DFT results

a SnGe7C2(100) slab (space group I-4m2, tetragonal) (slab thickness = 7.4 Å) was studied in GGA-PBEsol, where its surface energy per unit area equals 0.70 J m-2.
a LaSc2Al3(110) slab (space group P4/mmm, tetragonal) (slab thickness = 4.9 Å) was studied in MACE-MPA-0 (machine-learned potential), where its surface energy per unit area equals 0.98 J m-2.
a Ti3Rh(001) slab (space group Cmcm, orthorhombic) (slab thickness = 4.4 Å) was studied in rev-vdW-DF2 (remark: doubtful: it includes the strain energy of another functional's geometry), where its surface energy per unit area equals 2.15 J m-2.
The (11-20) surface of Ag5Cu3 (space group R3m) (5.6 Å film) was studied in PET-OMat-S (machine-learned potential), where its surface energy per unit area equals 0.97 J m-2.
a Ta2W4Mo(010) slab (space group Cm, monoclinic) (slab thickness = 6.7 Å) was studied in r2SCAN+SOC (remark: doubtful: it includes the strain energy of another functional's geometry), where its surface energy per unit area equals 3.40 J m-2.
The (100) surface of BeTl2SiTe4 (space group I-42m) (12.5 Å film) was studied in MS0 (remark: doubtful: it includes the strain energy of another functional's geometry), where its surface energy per unit area equals 0.16 J m-2.
a TiAl3N4(100) slab (space group I4/mmm, tetragonal) (slab thickness = 10.3 Å) was studied in HSE (remark: doubtful: it includes the strain energy of another functional's geometry), where its surface energy per unit area equals 1.45 J m-2.
Within HSE, a GaAl2BN4(100) slab (space group I-4, tetragonal) (slab thickness = 8.5 Å) (remark: doubtful: it includes the strain energy of another functional's geometry) is found to have a surface energy per unit area of 5.14 J m-2.
Within r2SCAN+D3(BJ), a Ga5P4Sb(100) slab (space group I-4, tetragonal) (slab thickness = 17.6 Å) (remark: doubtful: it includes the strain energy of another functional's geometry) is found to have a surface energy per unit area of 1.29 J m-2.
Within r²SCAN, an AlBP2(100) slab (space group Pmn21, orthorhombic) (slab thickness = 12.1 Å) is found to have a surface energy per unit area of 0.56 J m-2.
a L12 Ni3Sn(111) slab (space group Pm-3m, cubic) (slab thickness = 6.4 Å) was studied in GGA-PBEsol, where its surface energy per unit area equals 1.62 J m-2.
Within HSE, an Ag2CuSnSe4(100) slab (space group I-4, tetragonal) (slab thickness = 14.7 Å) (remark: doubtful: it includes the strain energy of another functional's geometry) is found to have a surface energy per unit area of 0.40 J m-2.
Within PET-OMat-S (machine-learned potential), a Rh2MoO6(001) slab (space group P42/mnm, tetragonal) (slab thickness = 18.0 Å) is found to have a surface energy per unit area of 1.53 J m-2.
Within r2SCAN+rVV10, a Cs2NiCl5(100) slab (space group I4mm, tetragonal) (slab thickness = 18.0 Å) (remark: doubtful: it includes the strain energy of another functional's geometry) is found to have a surface energy per unit area of 0.19 J m-2.
Within r2SCAN+SOC, a Hf3Se(010) slab (space group Cmcm, orthorhombic) (slab thickness = 10.2 Å) (remark: doubtful: it includes the strain energy of another functional's geometry) is found to have a surface energy per unit area of 2.07 J m-2.
a Ti7Rh(100) slab (space group Immm, orthorhombic) (slab thickness = 7.7 Å) was studied in BEEF-vdW (remark: doubtful: it includes the strain energy of another functional's geometry), where its surface energy per unit area equals 2.00 J m-2.
Within DFT-LDA, a VGa3(100) slab (space group I4/mmm, tetragonal) (slab thickness = 7.4 Å) (remark: doubtful: it includes the strain energy of another functional's geometry) is found to have a surface energy per unit area of 1.81 J m-2.
a La4Te3S(11-20) slab (space group R-3m, rhombohedral) (slab thickness = 6.5 Å) was studied in PET-OMat-S (machine-learned potential), where its surface energy per unit area equals 0.69 J m-2.
Within PET-OMAD-S (machine-learned potential), an Y3Ir(100) slab (space group Pnma, orthorhombic) (slab thickness = 3.6 Å) is found to have a surface energy per unit area of 1.26 J m-2.
a CaMgIn(001) slab (space group P4/nmm, tetragonal) (slab thickness = 16.4 Å) was studied in GGA-PBEsol (remark: doubtful), where its surface energy per unit area equals 0.53 J m-2.
a HfTaAg(001) slab (space group P4/nmm, tetragonal) (slab thickness = 9.6 Å) was studied in GGA-PBEsol, where its surface energy per unit area equals 3.50 J m-2.
Within HSE, a HfH2Se2(010) slab (space group C2/m, monoclinic) (slab thickness = 11.4 Å) is found to have a surface energy per unit area of 0.43 J m-2.
Within PET-OMat-S (machine-learned potential), the (010) surface of CaTi2N3 (space group Immm) (4.1 Å film) is found to have a surface energy per unit area of 1.16 J m-2.
Within GGA-PBEsol, a Hg2Zn2S3Te(11-20) slab (space group P3m1, trigonal) (slab thickness = 8.1 Å) is found to have a surface energy per unit area of 0.11 J m-2.